crystal	space group	case	method	remark	result
clean (-111) face of ZrO2 in the monoclinic phase	-	surface Zr atom (bonded to 5 O, and to 2 F of the adsorbate; 0.7 Å below the adsorbate-free surface's top heavy atom; one of 2 alike) beside reacted F2 (split into 2 × F (on Zr)), adsorbate coverage of 0.75 per nm²	r2SCAN on r2SCAN+rVV10 geometries	other products may be lower	ground-state partial charge on Zr from Bader analysis 2.66 e; Zr Bader charge (core-hole state, incl. hole charge) 2.71 e
ordered Hf0.5Zr0.5O2	Pc	F substitutional on O neighboring a C substitutional on O (FO–CO), polar orthorhombic phase, alternating Hf and Zr (001) planes, charge state -3, at the O site coordinated by 2 Hf (2.12–2.24 Å) and 2 Zr (2.15–2.26 Å) and the O site coordinated by 2 Hf (2.04–2.13 Å) and 1 Zr (2.17 Å)	r²SCAN	-	q_Bader(Zr) for one atom 3.0 Å from the defect center 2.66 e; q_Bader(Hf) for one atom 3.0 Å from the defect center 2.67 e; q_Bader(O) for one atom 3.3 Å from the defect center -1.35 e; q_Bader(O) for one atom 3.4 Å from the defect center -1.33 e; q_Bader(Zr) for one atom 3.7 Å from the defect center 2.47 e; q_Bader(O) for one atom 3.8 Å from the defect center -1.32 e